First-principles data

PbHfO<sub>3</sub> (lead hafnate) (Pbam)
functional: DFT (r2SCAN)
remark: without LO-TO splitting
top optical phonon: 800 cm⁻¹